Calculated properties

- F on O's site in a stack of orthorhombic Hf0.5Zr0.5O2 between TiN(111) electrodes with 5.6 more O per nm², 2.0 Å from the electrode's outer plane at interface 1, at a site bonded to 2 Hf + 3 Ti, 6.3×10¹³ per cm²: r2SCAN (remark: one site in one model; the defect moves or rebonds away from this site; not checked against measurements) defect formation energy at the electrode Fermi level, referenced to F2 and O2 molecules 1.41 eV
- N_O in the Ti3AlC(001)/m-HfO2(001)/Ti3AlC(001) stack, at interface 1, 1.7 Å away from the last atomic plane of the electrode, bonded to 2×Hf and 1×Ti, 7.5×10¹³ cm⁻²: r2SCAN (remark: one site in one model; the defect moves or rebonds away from this site; not checked against measurements) defect formation energy at the electrode Fermi level, referenced to N2 and O2 molecules 2.45 eV